Simulation summary

formula & case & method & remark & O 1s core-level shift (CLS) from the mean O binding energy in the pristine film [eV] \\
\hline
a-InGaZnO4 cooled at a rate of 3 × 10¹² K/s & O atom (neighbours Ga at 1.83 Å (which has 4 O), In at 2.07 Å (5 O), Zn at 2.31 Å (5 O); 2.54 Å from the defect) at interstitial H (charge -1; as H on metal; nearest metals Zn at 1.6 Å, Zn at 1.8 Å, Ga at 2.8 Å, Ga at 3.0 Å and In at 3.1 Å) & HSE06 ΔSCF on r2SCAN geometries & not checked against measurements; a learned potential made the glass; usually not the lowest form at this charge; without the cell's charged background, about 0.2 eV higher per unit of positive charge & -0.81 \\